When rubidium yttrium sulfide (RbYS$_{2}$) (R$\bar{3}$m, #166) is calculated with DFT-PBEsol, the lowest Γ-point phonon frequency excluding acoustic modes (imaginary reported as negative) is 78.07 cm⁻¹, the orientation-averaged phonon thermal conductivity at 300 K is 4.167 W m⁻¹ K⁻¹, the κ$_{ph}$(300 K) perpendicular to the c axis is 4.733 W m⁻¹ K⁻¹, the κ$_{L}$,c(300 K) is 3.033 W m⁻¹ K⁻¹ and the average κ$_{L}$ at 300 K (isotopically pure) is 4.207 W m⁻¹ K⁻¹. We ran HSE06+D3 on Sc4Se3Te3 (Cm) and found that its mean bond length between the Sc site and its 6 nearest neighbours is 2.810 Å. When the Zr-Nb compound ZrNb$_{2}$ (Cmcm, #63) is calculated with DFT-PBEsol (remark: without LO-TO splitting), the highest-frequency Γ mode without LO–TO splitting is 201 cm⁻¹. We ran optPBE-vdW on InGa$_{3}$As$_{3}$Sb (Pm, #6) and found that its V/N is 27.2 Å^3/atom. We ran DFT (r2SCAN) on W6PtAg (Pm-3) and found that its ΔE$_{f}$ is 0.31 eV/atom. We ran Stillinger-Weber (force field) on Cd5HgS4Te2 (P3m1) and found that its V/N is 27.6 Å^3/atom. When Cd$_{5}$S$_{2}$Se$_{2}$Te (I$\bar{4}$m2, #119) is calculated with PET-OMat-S (machine-learned potential), the bulk modulus B$_{0}$ is 45 GPa. We ran DD-r²SCANH on magnesium molybdenum nitride (MgMoN$_{2}$) (P6$_{3}$/mmc, #194) and found that its calculated E$_{g}$ is 1.24 eV. We ran PET-MAD-S 1.6+D3(BJ) (machine-learned potential) on Hg$_{2}$I$_{4}$BrCl (P1, #1) and found that its G$_{H}$ is 4.55 GPa, its polycrystalline Young's modulus (Hill) is 11.84 GPa, its Γ-point frequency of the computational cell's topmost phonon branch is 308.1 cm⁻¹, its ΔH$_{mix}$ relative to HgI$_{2}$Cl (P1) and HgI$_{2}$Br (P1) is 0.411 meV/atom and its Voigt-Reuss-Hill Poisson ratio ν$_{VRH}$ is 0.301. When yttrium indium aluminum nitride (YIn$_{2}$AlN$_{4}$) (Pm, #6) is calculated with DFT (r2SCAN) (remark: without LO-TO splitting), the highest-frequency Γ mode without LO–TO splitting is 692 cm⁻¹. We ran PET-MAD-S 1.6 (machine-learned potential) on vanadium tantalum germanide (VTaGe$_{4}$) (C2/m, #12) (at p = 20 GPa) and found that its lowest Γ-point phonon frequency excluding acoustic modes (imaginary reported as negative) is 156.5 cm⁻¹. When L21 MnRh$_{2}$Sb is calculated with SevenNet-l3i5 (machine-learned potential) (remark: without LO-TO splitting), the highest-frequency Γ mode without LO–TO splitting is 193 cm⁻¹.